{"compound": "titanium carbide", "space_group": "Fm-3m", "system": "Rh incorporated on the Ti sublattice", "method": "PBEsol on r2SCAN geometries", "remark": "not checked against measurements", "solution energy of Rh relative to bulk Rh and bulk Ti [eV]": 3.69}
{"compound": "β-Si3N4(0001) with 6.0 NH2 and 6.0 NH per nm²", "system": "etch step (*N)2(*NH)Si(OH) + HF(g) + H2O(g) → (*N)2SiF(OH)···*NH2 + H2O(g) (HF adding across the Si-N back bond (to *NH), with H2O as the proton's relay), 1.50 nm² cell", "method": "HSE06-D3(BJ)//r2SCAN+rVV10 with a CCSD(T) cluster correction", "remark": "not checked against measurements; a proton is already shared or passed in the adsorbed state", "energy of co-adsorption of both molecules prior to reaction (exothermic negative) [eV]": -1.03}
{"compound": "amorphous form of Ga2O3", "system": "O atom (bonded to 3 Ga; 3.94 Å from the defect) at an O vacancy holding two H (charge +2; as one H on metal and a hydroxyl; the missing O was bonded to 3 Ga; nearest metals Ga at 1.8 Å, Ga at 1.9 Å, Ga at 2.3 Å, Ga at 3.0 Å and Ga at 3.7 Å)", "method": "HSE06 on r2SCAN geometries", "remark": "such values missed their lab check; a learned potential made the glass", "¹⁷O quadrupolar coupling constant C_Q [MHz]": 5.68}
{"compound": "Sb_3 cluster on the clean ZrN(100) surface", "system": "lowest form found, unreacted with the surface", "method": "GGA-PBEsol", "remark": "the same calculation in r2SCAN+rVV10 missed its lab check", "binding energy per atom relative to isolated adatoms (positive = bound) [eV]": -0.20, "average binding energy per atom of the supported cluster, free-atom reference (positive = bound) [eV]": 3.31}
{"compound": "the aqueous oxidation of the Ge-Si bond of Ge(OH)3-SiH3 (a cluster model of SiGe) by H2SO5", "system": "3 further explicit waters, etchant at 1 mol/L, its parts already together, multistep oxidation", "method": "PBE0-D3(BJ)/SMD//B3LYP-D4", "remark": "this method missed its lab check; the change with temperature is unreliable; ωB97M-V's barriers for Ge and SiGe are far above those from measured etch rates", "log10(k_Eyring/s⁻¹) per bond at 80 °C with 1 mol/L pre-associated etchant": 1.4, "log10(k_Eyring/s⁻¹) per bond at 130 °C with 1 mol/L pre-associated etchant": 1.5}
{"compound": "antipolar o-Hf0.5Zr0.5O2 (Pbca) with 3.12% of cation sites occupied by Ga and 3.12% by P", "system": "stress-free, one quasi-random Hf15Zr15GaPO64 cell", "method": "r2SCAN+rVV10", "remark": "not checked against measurements", "energy relative to the polar orthorhombic Pca2_1 phase [meV per formula unit]": 1.0}
{"compound": "MgF2(110)", "system": "ligand transfer F* + SiCl(CH3)3 → Cl* + SiF(CH3)3, which hands Cl to a top Mg atom (originally bonded to 5 F), 1.58 nm² cell", "method": "r2SCAN+rVV10", "remark": "not checked against measurements", "reactant adsorption energy before reaction (negative means binding) [eV]": -1.03, "reaction energy from the separated reactants to the adsorbed products, before desorption [eV]": -0.69}
{"compound": "Pt segregant at the Ti-terminated Mo(110)/TiN(111) coincidence interface", "system": "one solute atom per 0.98 nm², matched at 14:13 surface cells, rotated by 0.8°, TiN strained by 0.2% and -2.7%", "method": "RPBE", "remark": "the same calculation in r2SCAN missed its lab check; an idealized interface, with no sites tried inside the TiN", "free-surface minus interface segregation energy per solute atom (Rice-Wang, negative = embrittling), with the solute on the Mo fracture surface [eV]": -0.32}